First-principles data

We ran LAK on r2SCAN geometries on an O atom (bonded to 3 In and 1 Ga; 3.01 Å from the defect) at an O vacancy holding one H (charge +1; as H on metal; the missing O was bonded to 4 In; nearest metals In at 2.2 Å, In at 2.3 Å, In at 2.5 Å, In at 2.5 Å and Ga at 3.5 Å) in low-density amorphous InGaZnO₄ (5.53 g/cm³) (remark: such values missed their lab check; a learned potential made the glass) and found that its quadrupole coupling C_Q of ¹⁷O is -2.54 MHz.
We ran DD-PBE0 on HSE06 geometries on yttrium at the hafnium position (Y(Hf)) in baddeleyite-type hafnium(IV) oxide (charge 0, spin 1/2, about C1 symmetry, nucleus: O with 3 Hf at 2.05 to 2.16 Å, 2.62 Å from the atom with the most spin) (remark: a lower, rearranged state exists) and found that its isotropic ¹⁷O hyperfine coupling a is -14.5 MHz, its axial ¹⁷O hyperfine coupling b (A∥ = a + 2b) is -15.6 MHz, its quadrupole coupling eQVzz/h of ¹⁷O is -1.40 MHz and its net spin on the atom (in its Voronoi cell) is 0.092 electrons.
When the reaction RuCp2 → Ru(C5H5)* + C5H5* (RuCp2 = bis(cyclopentadienyl)ruthenium) on clean copper (111) surface (0.88 nm² slab cell, gas phase at 10 Pa) is calculated with transition-state theory on r2SCAN+rVV10 (remark: this method missed its lab check on sticking probabilities; the saddle may be that of another motion; with estimated vibrations), the log10 of the net rate per site in s⁻¹, ignoring competing reactions (150 °C) is -20.2, the log10 of the net rate per site in s⁻¹, ignoring competing reactions (250 °C) is -16.3, the log10 of the net rate per site in s⁻¹, ignoring competing reactions (350 °C) is -13.6 and the log10 of the net rate per site in s⁻¹, ignoring competing reactions (450 °C) is -11.6.
We ran r2SCAN+rVV10 on single Bi atom on freestanding monolayer 1H-MoS₂ with a V_Mo defect (at the global minimum of the potential energy surface) and found that its distance from the sheet's mid-plane is 0.00 Å, its Bader charge of Bi is 1.31 e, its Hirshfeld moment of Bi is 0.02 μB, its net spin moment is 1 μB, its shortest Bi-S distance is 2.63 Å and its shortest Bi-Mo distance is 3.25 Å.